First-principles data

orthorhombic LuFeO3 (Pnma), (100) surface, 11.0 Å film / r²SCAN / γ_surf: 1.3 J/m²
Mg3Y3CuGe2(10-10) surface (P-62m, hexagonal), 12.4 Å slab / GGA-PBEsol / γ_surf: 1.4 J/m²
V5MnFe4(101) surface (P4/mmm, tetragonal), 11.1 Å slab / r²SCAN (remark: doubtful: this method may have relaxed the cell to another structure than the given one) / γ_surf: 2.7 J/m²
TiNb2Mo3(110) surface (Amm2, orthorhombic), 7.8 Å slab / r²SCAN+SOC (remark: doubtful: it includes the strain energy of another functional's geometry) / γ_surf: 2.8 J/m²
Pd8CuGe2 (Immm), (001) surface, 5.7 Å film / r²SCAN / γ_surf: 1.5 J/m²
Sr6Sb3O2(101) surface (I4/mmm, tetragonal), 4.9 Å slab / HSE06 (remark: doubtful: it includes the strain energy of another functional's geometry) / γ_surf: 0.5 J/m²
AuCrTe2(10-10) surface (R-3m, rhombohedral), 3.4 Å slab / HSE06 (remark: doubtful: it includes the strain energy of another functional's geometry) / γ_surf: 0.5 J/m²
VRuGa(100) surface (I4mm, tetragonal), 10.5 Å slab / SG4 (remark: doubtful: it includes the strain energy of another functional's geometry) / γ_surf: 2.7 J/m²
ordered Ba0.5Ca0.5(101) surface (P4/nmm, tetragonal), 8.3 Å slab / HISS (remark: doubtful: it includes the strain energy of another functional's geometry) / γ_surf: 0.4 J/m²
Ti4Ru (R-3m), (11-20) surface, 8.8 Å film / vdW-DF (remark: doubtful: it includes the strain energy of another functional's geometry) / γ_surf: 2.0 J/m²
Au2Cu3InSn6 (P-3m1), (10-10) surface, 3.7 Å film / PET-OMat-S (machine-learned potential) / γ_surf: 0.5 J/m²
PdSe(11-20) surface (R3m, rhombohedral), 5.3 Å slab / r²SCAN / γ_surf: 0.5 J/m²
GeTe2(001) surface (C2/c, monoclinic), 14.4 Å slab / r²SCAN / γ_surf: 0.4 J/m²
ScZrSnC(11-20) surface (P-6m2, hexagonal), 8.3 Å slab / LDA (remark: doubtful: it includes the strain energy of another functional's geometry) / γ_surf: 2.1 J/m²
NiSn6Bi(110) surface (C2/m, monoclinic), 17.1 Å slab / LDA (remark: doubtful: it includes the strain energy of another functional's geometry) / γ_surf: 0.6 J/m²
In4AlN3P2(11-20) surface (R3m, rhombohedral), 5.5 Å slab / HSE06 (remark: doubtful: it includes the strain energy of another functional's geometry) / γ_surf: 0.6 J/m²